Computed values

In2Al5As4Bi3 (R3m), using the In2Al5As4Sb3 cell parameters by DFT (r2SCAN) → lowest optical phonon at the zone centre (negative if imaginary) 13.91 cm⁻¹